Calculated properties

Calculations on NbVW2Si2C6 (Cm) with r2SCAN meta-GGA yield a mean Nb–neighbor distance (4 nearest neighbors) of 2.071 Å and a mean V–neighbor distance (4 nearest neighbors) of 1.940 Å.